DFT results

1. potassium at the Σ5 (310)[001] symmetric tilt grain boundary in fcc gold, most stable site, solute coverage of 1 atom per 0.54 nm²: DFT-r2SCAN minimum K-Au distance from the solute 3.07 angstrom, Bader charge on the K solute atom 0.74 e, atomic volume of the K solute (Voronoi) 23.6 Å³